{"formula": "4H-SiC", "case": "F–O complex (Fᵢ–O_C), 4H polytype, charge 0, spin 1/2, on the quasi-cubic site of C, about Cs symmetry, nucleus: C with 4 Si at 1.87 to 1.89 Å, 4.46 Å from the atom with the most spin, mean of 2 alike", "xc": "DD-PBE0 on HSE06 geometries", "¹³C Fermi contact term a [MHz]": 33.7, "¹³C anisotropic hyperfine parameter b (A∥ = a + 2b) [MHz]": 1.01, "N↑ − N↓ in the atom's Voronoi cell [electrons]": 0.013}